Calculated properties

tetragonal ZrOTe (P4/nmm, tetragonal), carriers: holes by HSE06 without spin-orbit coupling, at 300 K → hole density-of-states effective mass (HSE06, no SOC) 2.63 m_0
AuSiP (R3m), carriers: holes by HSE06 without spin-orbit coupling, at 300 K → hole density-of-states effective mass (HSE06, no SOC) 3.37 m_0
tetragonal GaNaTe₂ (I4/mcm, tetragonal), carriers: holes by HSE06 without spin-orbit coupling, at 300 K → hole density-of-states effective mass (HSE06, no SOC) 1.45 m_0